DFT results

| Crystal | Symmetry | System | Theory | Result | expt. |
|---|---|---|---|---|---|
| tetragonal TiHf2Si2 | P4/mbm, #127 | (001) surface | r²SCAN | adsorption energy of whole H2O in r2SCAN -1.08 eV | - |
| hexagonal Sn3Zn2O8 | P63mc, #186 | - | the study of doping limits (r²SCAN, against HSE06's band edges) | n-type doping limit below the conduction-band bottom -0.76 eV; p-type doping limit above the valence-band top 2.08 eV | - |
| monoclinic UCa3O6 | P21/c, #14 | - | r²SCAN | formation energy -3.4 eV per atom | UCa3O6 (phase not stated): formation enthalpy -3305.4 kJ/mol (298.15 K, solution calorimetry) |
| tetragonal AlAgSc4Si4 | P4/m, #83 | (201) surface | r²SCAN | surface energy 1.4 J/m² | - |